crystal  space group  method  computed least direct gap [eV]
Al$_{10}$As$_{4}$S$_{9}$  #146  DFT-HSE06  3.12
HfTiSn$_{2}$O$_{6}$  #160  DFT-HSE06  3.25